gaseous TiCpH (name: (cyclopentadienyl)hydridotitanium) was studied in binary-encounter-Bethe (BEB) theory on G0W0 levels//ωB97X-D3(BJ) (remark: not checked against measurements), where its kiz (Maxwellian, Te = 2 eV) equals 1e-15 m³/s, its kiz (Maxwellian, Te = 3 eV) equals 6e-15 m³/s, its kiz (Maxwellian, Te = 5 eV) equals 3e-14 m³/s and its kiz (Maxwellian, Te = 10 eV) equals 1.3e-13 m³/s.
An In atom (neighbours O at 2.10, 2.11, 2.16, 2.20, 2.40 and 2.48 Å; nearest metal Ga at 2.86 Å) in a-InGaZnO (In:Ga:Zn = 1:1:4) (defect-free, quenched sample 6) was studied in r2SCAN meta-GGA (remark: not checked against measurements; a learned potential made the glass), where its In 1s XPS binding energy shift (initial-state approximation) referenced to the mean of all In sites in the defect-free film equals -0.20 eV.